Simulation summary

InSbSe₅Si (space group Pc); r2SCAN+rVV10; net magnetization 0.00 Bohr magnetons per atom
Pt2CrO7 (space group P21/c); r2SCAN+rVV10; E_f -1.03 eV/atom
BiScTe₃ (space group P2₁/m); r2SCAN meta-GGA; net magnetization 0.00 Bohr magnetons per atom
Fe₁₀LuV₂ (space group Immm); r2SCAN meta-GGA; maximum atomic magnetic moment μ_max 2.87 μB; μ_0M_s 1.34 T; absolute value of the spin polarization at E_F 19 % [expt.: Fe10LuV2 (ThMn12 type, I4/mmm): saturation moment per atom = 1.192 μB (4.2 K)]
AgO₅V₂ (space group Pna2₁); r2SCAN+U (remark: the magnetic order is undecided); maximum atomic magnetic moment μ_max 0.76 μB; μ_0M_s 0.11 T; E(lowest non-FM order) − E(FM) 0.0 meV per magnetic atom
As₃ScSe₆ (space group C2/c); r2SCAN meta-GGA; atomic volume 27.3 Å^3/atom
N₄P₂SSi (space group P3); r2SCAN+rVV10; net magnetization 0.00 Bohr magnetons per atom
S₃Te₂ (space group P3₂21); r2SCAN+rVV10; E_f 0.05 eV/atom
Ga₂S₅SrZn (space group Cm); r2SCAN meta-GGA; E_f -1.23 eV/atom
BiCo₅Ti (space group P6₃mc); r2SCAN meta-GGA; ρ_calc 9.51 g/cm³; decomposition energy (negative if stable) 297 meV/atom; crystal binding energy relative to isolated atoms 4.19 eV/atom; density of states at the Fermi level 0.59 per eV per atom
AgCuF₁₂K₄Si (space group I4₁md); HSE06 hybrid DFT; average altermagnetic spin splitting (HSE06) 0.161 eV
CrF₇Mo (space group C2/c); r2SCAN+U+rVV10; maximum atomic magnetic moment μ_max 2.38 μB; μ_0M_s 0.00 T; E(lowest non-FM order) − E(FM) -9 meV per magnetic atom
SrAg2Al (space group Pnma); r2SCAN meta-GGA; atomic volume 23.0 Å^3/atom
V2Au3P3 (space group C2/m); PET-MAD, harmonic, on a structure that the potential relaxed and DFT didn't; minimum optical mode frequency at Γ from a machine-learning force field (MLFF, imaginary modes negative) 6 cm^-1; MLIP highest zone-center phonon frequency without the non-analytical correction 422 cm^-1; lowest vibrational wavenumber among modes that double the unit cell (machine-learned force field, negative when imaginary) 3 cm^-1; highest phonon frequency from a machine-learned interatomic potential 443 cm^-1
Ta5Re2Os8Al5 (space group I4/m), (132) surface; r2SCAN meta-GGA; γ_surf 3.08 J m⁻²
InN₅Zr₃ (space group P1̄); r2SCAN meta-GGA; atomic volume 13.7 Å^3/atom
AlN (space group F-43m); r2SCAN meta-GGA; bulk modulus B 210 GPa [expt.: AlN (wurtzite, P63mc): bulk modulus = 210.1 GPa (Brillouin scattering)]
Zn3O2 (space group P3m1); r2SCAN meta-GGA; ρ_calc 5.56 g/cm³; decomposition energy (negative if stable) 152 meV/atom; crystal binding energy relative to isolated atoms 3.18 eV/atom; density of states at the Fermi level 0.03 per eV per atom
AsSSi (space group P1̄); HSE06 hybrid DFT; calculated bandgap 1.94 eV
O₆SbSn₂ (space group Cc); r2SCAN+rVV10; calculated smallest direct gap 1.11 eV
Fe₆TaTi (space group P6̄m2); r2SCAN meta-GGA; maximum atomic magnetic moment μ_max 2.48 μB; μ_0M_s 1.35 T; absolute value of the spin polarization at E_F 70 %
BiGaO₃(011̄1) surface (space group P3₁); r2SCAN meta-GGA; γ_surf 0.95 J m⁻²
LaMgSi₂ (space group Cmmm); r2SCAN meta-GGA; atomic volume 21.7 Å^3/atom
C₃MoN₃Ti₄V (space group R3m); r2SCAN meta-GGA; net magnetization 0.00 Bohr magnetons per atom